Calculated properties

cubic AlP(110) covered by cubic YB12(110) was studied in r2SCAN+rVV10 (remark: this method failed a lab check: work of separation), where its work of separation (WoS) equals 2.18 J/m^2.
trigonal MgO2H2(0001) covered by hexagonal MoS2(0001) was studied in r2SCAN+rVV10, where its work of separation (WoS) equals 0.318 J/m^2, its minimum distance across the interface d_min equals 2.79 Å and its interface dipole Δ equals 0.405 eV.
Within r2SCAN+rVV10, ilmenite-type CaSnO3(10-14) covered by cubic SrTiO3(110) is found to have a work of separation (WoS) of 1.92 J/m^2, a minimum distance across the interface d_min of 2.03 Å and an interface dipole Δ of -0.389 eV.
trigonal La2O3(0001) covered by hexagonal PbI2(0001) [4H polytype] was studied in r2SCAN+rVV10, where its work of separation (WoS) equals 0.247 J/m^2, its minimum distance across the interface d_min equals 3.34 Å and its interface dipole Δ equals -0.0865 eV.
body-centered cubic Mo(100) covered by cubic LaS(100), fit 3 was studied in r2SCAN+rVV10, where its work of separation (WoS) equals 2.14 J/m^2, its minimum distance across the interface d_min equals 2.52 Å and its contact potential equals -1.92 eV.
Ccce AuSn4(110) on Fm-3m NaBr(100), fit 2 was studied in r2SCAN+rVV10 (remark: this method failed a lab check: work of separation), where its work of separation (WoS) equals 0.241 J/m^2.
tetragonal ScPO4(110) covered by cubic SrS(100) was studied in r2SCAN+rVV10, where its work of separation (WoS) equals 0.416 J/m^2, its minimum distance across the interface d_min equals 2.49 Å and its interface dipole Δ equals -0.651 eV.
Within r2SCAN+rVV10, Fm-3m YSb(100) on Fm-3m KCl(100) (remark: this method failed a lab check: work of separation) is found to have a work of separation (WoS) of 0.604 J/m^2.